Simulation summary

[HSE06+D3(BJ)] TiMo3Se7Te [P1, no. 1], S-for-Se substitution (SSe) (site 3 of 7), 1 in every 14 substituted: density of states within about 0.4 eV of the Fermi level = 0.178 states/eV per atom
[DFT-LDA] Bi3Se4 [R-3m], P substituting for Se (6-fold site), 1 in 16: density of states within about 0.4 eV of the Fermi level = 0.364 states/eV per atom
[HISS] EuAl2Ge2 [P-3m1, no. 164]: density of states within about 0.4 eV of the Fermi level = 0.077 states/eV per atom, spin polarisation near the Fermi level = 41.70 %, largest spin moment on one atom = 6.941 μB
[HSEsol] MgLaCuGa [F-43m, no. 216], Cd-for-Mg substitution (CdMg), 1 in every 8 substituted: density of states within about 0.4 eV of the Fermi level = 0.353 states/eV per atom